compound & symmetry & case & theory & remark & result \\
\hline
Pd2GeSi & Pmn21 & (100) surface, 3.5 Å film & DFT-PBEsol & - & mean nearest-neighbour distance 2.330 Å; vertical distance between the film's topmost and bottommost nuclei 2.320 Å; min. internuclear distance 2.270 Å \\
tetragonal CaGeN2 & I-42d & Sb at the Ge position (Sb_Ge), 1 in 8 & DFT-PBE & doubtful: it includes the strain energy of another functional's geometry & substitution energy 2.9 eV \\
monoclinic Ge2NbSe2Ta3 & C2 & - & DFT-PBE & - & density 10.98 g cm⁻³; mean nearest-neighbour distance 2.625 Å; unit-cell parameter a 4.938 Å; lattice constant b 11.65 Å; lattice parameter c 4.938 Å; β (conventional cell) 92.08 deg \\
Nb3CN2 & Immm & - & PET-OMAD-S (machine-learned potential) & - & formation energy from the elements -1.0 eV/atom \\
monoclinic NbW6 (110) surface & C2/m & 4.4 Å film & DFT-PBE & - & surface energy γ 3.3 J/m² \\
trigonal Cd2ClP & P3m1 & - & DFT-PBE & - & V/N 29 Å^3/atom \\
RuIr3O8 & C2/m & - & DFT (LDA) & - & electronic DOS in a window of about ±0.4 eV centered on the Fermi energy 0.452 states/eV per atom \\
monoclinic Ge2NiPt (010) surface & P21/c & 5.9 Å film & PET-OMat-S (machine-learned potential) & - & surface energy γ 0.8 J/m² \\
hexagonal AgBaBi (11-20) surface & P63/mmc & 9.8 Å film & DFT-PBEsol & - & electron affinity (EA) 3.2 eV \\
TiReSi & - & (10-10) film, about 8 Å thick (on the ordered crystal's own axes), with Co for the outermost Re & DFT-PBEsol & - & work function Φ 4.3 eV \\
orthorhombic Mg6SiSn2 & Immm & - & DFT-PBEsol & - & V/N 24 Å^3/atom \\
Au & - & - & DFT-PBE & - & electronic DOS in a window of about ±0.2 eV centered on the Fermi energy 0.291 states/eV per atom; average Fermi velocity 13.31 10⁵ m/s \\
tetragonal Al4Ni3Pt & P4/mmm & Ag at the Ni position (Ag_Ni) (site 2 of 2), 16.7% Ag & DFT (LDA) & - & electronic DOS in a window of about ±0.4 eV centered on the Fermi energy 0.371 states/eV per atom \\
monoclinic Pb7Pt2Sn & Cm & Sb at the Pb position (Sb_Pb) (site 5 of 5), 7.14% Sb & DFT-PBEsol & - & unit-cell parameter a 9.505 Å; lattice constant b 9.356 Å; lattice parameter c 5.903 Å; mean dopant-site bond length (CN = 13) 3.417 Å; volume change per atom -0.574 % \\
orthorhombic AgBiCl2Te & Cmcm & - & DFT (LDA) & doubtful: it includes the strain energy of another functional's geometry & formation energy from the elements -0.6 eV/atom \\
rhombohedral PbSSnTe (11-20) surface & R3m & 4.3 Å film & DFT-HSE06 & - & calculated electronic band gap 1.7 eV \\